Computed values

orthorhombic ZrPtGe(001) grown on orthorhombic Cs2Se3(110) by r2SCAN+rVV10 (remark: this method failed a lab check: work of separation) -> work per unit area to separate the interface into two free surfaces 1.40 J m⁻²